First-principles data

Compound; System; Functional; Remark; Result
F-43m phase of BP with Ge-for-B substitution at 3.12% of the B positions (doping level 1.3×10²¹ cm⁻³); periodic array of neutral dopants, at the undoped r2SCAN lattice, no spin-orbit coupling; TASK on r²SCAN geometries; not checked against measurements; "Fermi velocity relative to that of the undoped band, corrected for supercell zone folding 1.01; spectral weight retained by the unfolded band at EF 81 %; site-projected band weight on Ge (Fermi surface) 6.3 %; projected weight of the undoped band on the atom to be replaced, at the Fermi surface 1.2 %"
β-Ga2O3 (C2/m) with Bi on 4.17% of the Ga sites (1.6×10²¹ cm⁻³); periodic array of neutral dopants, site beside 6 O, at the undoped r2SCAN lattice, site symmetry m, no spin-orbit coupling; r2SCAN; not checked against measurements; "conduction band velocity renormalization v/v_undoped at the nominal Fermi level for one electron per dopant (corrected for Brillouin-zone folding) 0.96; spectral weight retained by the unfolded CB at the energy that one electron per dopant would fill it to 86 %; Bi contribution to the conduction band at the energy reached by filling it with one electron per dopant 2.2 %; pre-doping CB weight on the replaced atom at EF for 1 e⁻ per dopant 2.0 %"
Cd-site-doped CdTe (F-43m) with 2.3×10²⁰ Al atoms per cm³ (1.56% of that sublattice); periodic array of neutral dopants, at the undoped r2SCAN+rVV10 lattice, no spin-orbit coupling; TASK on r²SCAN geometries; not checked against measurements; "Fermi velocity relative to that of the undoped band, corrected for supercell zone folding 0.99; spectral weight retained by the unfolded band at EF 96 %; site-projected band weight on Al (Fermi surface) 1.5 %; projected weight of the undoped band on the atom to be replaced, at the Fermi surface 0.8 %"
In-site-doped InAs (F-43m) with 2.8×10²⁰ B atoms per cm³ (1.56% of that sublattice); periodic array of neutral dopants, at the undoped r2SCAN+rVV10 lattice, no spin-orbit coupling; r2SCAN; not checked against measurements; "conduction band velocity renormalization v/v_undoped at the nominal Fermi level for one electron per dopant (corrected for Brillouin-zone folding) 0.98; spectral weight retained by the unfolded CB at the energy that one electron per dopant would fill it to 90 %; B contribution to the conduction band at the energy reached by filling it with one electron per dopant 2.4 %; pre-doping CB weight on the replaced atom at EF for 1 e⁻ per dopant 1.0 %"
silicon-doped anatase TiO₂ (I41/amd), 1.56% Ti-site substitution, 4.6×10²⁰ cm⁻³; periodic array of neutral dopants, at the undoped r2SCAN lattice, no spin-orbit coupling; r2SCAN; not checked against measurements; "conduction band velocity renormalization v/v_undoped at the nominal Fermi level for one electron per dopant (corrected for Brillouin-zone folding) 0.98; spectral weight retained by the unfolded CB at the energy that one electron per dopant would fill it to 98 %; Si contribution to the conduction band at the energy reached by filling it with one electron per dopant 0.0 %; pre-doping CB weight on the replaced atom at EF for 1 e⁻ per dopant 1.5 %"
Se-site-doped ZnSe (F-43m) with 6.9×10²⁰ I atoms per cm³ (3.12% of that sublattice); periodic array of neutral dopants, at the undoped r2SCAN lattice, no spin-orbit coupling; HSE06 on r²SCAN geometries; not checked against measurements; "Fermi velocity relative to that of the undoped band, corrected for supercell zone folding 1.01; spectral weight retained by the unfolded band at EF 97 %; site-projected band weight on I (Fermi surface) 1.2 %; projected weight of the undoped band on the atom to be replaced, at the Fermi surface 1.8 %"
2H-MoS2 (P63/mmc) with Se on 6.25% of the S sites (2.3×10²¹ cm⁻³); bulk layered crystal, periodic array of neutral dopants, at the undoped r2SCAN+rVV10 lattice, no spin-orbit coupling; TASK on r²SCAN+rVV10 geometries; not checked against measurements; "conduction band velocity renormalization v/v_undoped at the nominal Fermi level for one electron per dopant (corrected for Brillouin-zone folding) 1.06; spectral weight retained by the unfolded CB at the energy that one electron per dopant would fill it to 91 %; Se contribution to the conduction band at the energy reached by filling it with one electron per dopant 1.8 %; pre-doping CB weight on the replaced atom at EF for 1 e⁻ per dopant 1.8 %"
Se-site-doped ZnSe (F-43m) with 6.9×10²⁰ Cl atoms per cm³ (3.12% of that sublattice); periodic array of neutral dopants, at the undoped r2SCAN lattice, no spin-orbit coupling; HSE06 on r²SCAN geometries; not checked against measurements; "Fermi velocity relative to that of the undoped band, corrected for supercell zone folding 0.99; spectral weight retained by the unfolded band at EF 92 %; site-projected band weight on Cl (Fermi surface) 2.9 %; projected weight of the undoped band on the atom to be replaced, at the Fermi surface 1.8 %"
S-site-doped 2H-WS₂ (P63/mmc) with an atomic ratio Sb/(S + Sb) of 1% (3.7×10²⁰ cm⁻³); bulk layered crystal, periodic array of neutral dopants, at the undoped r2SCAN+rVV10 lattice, no spin-orbit coupling; LAK on r²SCAN+rVV10 geometries; not checked against measurements; "Fermi velocity relative to that of the undoped band, corrected for supercell zone folding 0.93; spectral weight retained by the unfolded band at EF 89 %; site-projected band weight on Sb (Fermi surface) 3.6 %; projected weight of the undoped band on the atom to be replaced, at the Fermi surface 0.3 %"
InAlP₂, P-4m2 phase, with 3.12% of P replaced by S (6.8 × 10^20 cm^-3); ordered alloy, periodic array of neutral dopants, at the undoped r2SCAN lattice, no spin-orbit coupling; LAK on r²SCAN geometries; not checked against measurements; "Fermi velocity relative to that of the undoped band, corrected for supercell zone folding 0.98; spectral weight retained by the unfolded band at EF 82 %; site-projected band weight on S (Fermi surface) 4.3 %; projected weight of the undoped band on the atom to be replaced, at the Fermi surface 1.2 %"
F-43m phase of GaP with Te-for-P substitution at 6.25% of the P positions (doping level 1.5×10²¹ cm⁻³); periodic array of neutral dopants, at the undoped r2SCAN lattice, no spin-orbit coupling; r2SCAN; not checked against measurements; "Fermi velocity relative to that of the undoped band, corrected for supercell zone folding 1.01; spectral weight retained by the unfolded band at EF 95 %; site-projected band weight on Te (Fermi surface) 3.5 %; projected weight of the undoped band on the atom to be replaced, at the Fermi surface 2.5 %"
2H-MoTe2 (P63/mmc) with N on 6.25% of the Te sites (1.6×10²¹ cm⁻³); bulk layered crystal, periodic array of neutral dopants, at the undoped r2SCAN+rVV10 lattice, no spin-orbit coupling; LAK on r²SCAN+rVV10 geometries; not checked against measurements; "vVB/vVB,0 after unfolding, at the one-hole-per-dopant energy 0.90; spectral weight retained by the unfolded valence band at the level one hole per dopant would reach 59 %; valence-band weight on N at the depth one hole per dopant would empty the band to 0.4 %; share of the band on the replaced atom before doping, valence band, at the level that one hole per dopant would reach 1.1 %"
InGaZnO₄ (R3m) containing 1.4×10²¹ cm⁻³ of Sb_Zn defects (11.1% of Zn sites); crystal with Ga and Zn in separate layers, periodic array of neutral dopants, at the undoped r2SCAN lattice, site symmetry m, no spin-orbit coupling; LAK on r²SCAN geometries; "not checked against measurements; another form is close in energy, and other methods may prefer it"; "Fermi velocity relative to that of the undoped band, corrected for supercell zone folding 0.90; spectral weight retained by the unfolded band at EF 81 %; site-projected band weight on Sb (Fermi surface) 3.9 %; projected weight of the undoped band on the atom to be replaced, at the Fermi surface 0.9 %"
α-Ga2O3 (R-3c) with W on 3.12% of the Ga sites (1.3×10²¹ cm⁻³); periodic array of neutral dopants, at the undoped r2SCAN lattice, site symmetry 3, no spin-orbit coupling; HSE06 on r²SCAN geometries; not checked against measurements; "conduction band velocity renormalization v/v_undoped at the nominal Fermi level for one electron per dopant (corrected for Brillouin-zone folding) 0.99; spectral weight retained by the unfolded CB at the energy that one electron per dopant would fill it to 98 %; W contribution to the conduction band at the energy reached by filling it with one electron per dopant 0.7 %; pre-doping CB weight on the replaced atom at EF for 1 e⁻ per dopant 1.6 %"
R3m phase of InGaZnO₄ with tungsten impurities occupying 6.25% of the gallium lattice sites (7.7×10²⁰ per cm³); crystal with Ga and Zn in separate layers, periodic array of neutral dopants, at the undoped r2SCAN lattice, site symmetry 3m, no spin-orbit coupling; r2SCAN; "not checked against measurements; another form is close in energy, and other methods may prefer it"; "Fermi velocity relative to that of the undoped band, corrected for supercell zone folding 0.98; spectral weight retained by the unfolded band at EF 98 %; site-projected band weight on W (Fermi surface) 1.0 %; projected weight of the undoped band on the atom to be replaced, at the Fermi surface 1.0 %"
F-43m phase of BP with S-for-P substitution at 3.12% of the P positions (doping level 1.3×10²¹ cm⁻³); periodic array of neutral dopants, at the undoped r2SCAN lattice, no spin-orbit coupling; TASK on r²SCAN geometries; not checked against measurements; "Fermi velocity relative to that of the undoped band, corrected for supercell zone folding 0.96; spectral weight retained by the unfolded band at EF 91 %; site-projected band weight on S (Fermi surface) 5.1 %; projected weight of the undoped band on the atom to be replaced, at the Fermi surface 1.9 %"
Al-doped wurtzite CdS (P6₃mc) with Al on 2.78% of the Cd sites (5.5×10²⁰ cm⁻³); periodic array of neutral dopants, at the undoped r2SCAN+rVV10 lattice, no spin-orbit coupling; TASK on r²SCAN geometries; not checked against measurements; "Fermi velocity relative to that of the undoped band, corrected for supercell zone folding 0.99; spectral weight retained by the unfolded band at EF 98 %; site-projected band weight on Al (Fermi surface) 0.7 %; projected weight of the undoped band on the atom to be replaced, at the Fermi surface 1.5 %"
Sn-doped MgZnO₂ (Pmc2₁), 12.5% Sn_Mg, 2.6×10²¹ cm⁻³; ordered alloy, periodic array of neutral dopants, at the undoped r2SCAN lattice, no spin-orbit coupling; r2SCAN; "not checked against measurements; the host is distorted throughout the cell"; "conduction band velocity renormalization v/v_undoped at the nominal Fermi level for one electron per dopant (corrected for Brillouin-zone folding) 0.73; spectral weight retained by the unfolded CB at the energy that one electron per dopant would fill it to 63 %; Sn contribution to the conduction band at the energy reached by filling it with one electron per dopant 12 %; pre-doping CB weight on the replaced atom at EF for 1 e⁻ per dopant 1.0 %"
F-43m phase of ZnTe with Li-for-Zn substitution at 6.25% of the Zn positions (doping level 1.1×10²¹ cm⁻³); periodic array of neutral dopants, at the undoped r2SCAN+rVV10 lattice, no spin-orbit coupling; HSE06 on r²SCAN geometries; not checked against measurements; "Fermi velocity relative to that of the undoped band, corrected for supercell zone folding 0.96; spectral weight retained by the unfolded band at EF 94 %; site-projected band weight on Li (Fermi surface) 0.8 %; projected weight of the undoped band on the atom to be replaced, at the Fermi surface 0.9 %"
MgZnO2 (Pmc21) with Sn on 6.25% of the Mg sites (1.3×10²¹ cm⁻³); ordered alloy, periodic array of neutral dopants, at the undoped r2SCAN lattice, no spin-orbit coupling; TASK on r²SCAN geometries; not checked against measurements; "conduction band velocity renormalization v/v_undoped at the nominal Fermi level for one electron per dopant (corrected for Brillouin-zone folding) 0.79; spectral weight retained by the unfolded CB at the energy that one electron per dopant would fill it to 71 %; Sn contribution to the conduction band at the energy reached by filling it with one electron per dopant 8.5 %; pre-doping CB weight on the replaced atom at EF for 1 e⁻ per dopant 0.5 %"
F-43m phase of AlAs with Si-for-Al substitution at 6.25% of the Al positions (doping level 1.4×10²¹ cm⁻³); periodic array of neutral dopants, at the undoped r2SCAN lattice, no spin-orbit coupling; LAK on r²SCAN geometries; not checked against measurements; "Fermi velocity relative to that of the undoped band, corrected for supercell zone folding 0.86; spectral weight retained by the unfolded band at EF 76 %; site-projected band weight on Si (Fermi surface) 15 %; projected weight of the undoped band on the atom to be replaced, at the Fermi surface 4.0 %"
F-43m phase of GaSb with Zn-for-Ga substitution at 6.25% of the Ga positions (doping level 1.1×10²¹ cm⁻³); periodic array of neutral dopants, at the undoped r2SCAN+rVV10 lattice, no spin-orbit coupling; TASK on r²SCAN geometries; not checked against measurements; "Fermi velocity relative to that of the undoped band, corrected for supercell zone folding 1; spectral weight retained by the unfolded band at EF 93 %; site-projected band weight on Zn (Fermi surface) 2.7 %; projected weight of the undoped band on the atom to be replaced, at the Fermi surface 1.5 %"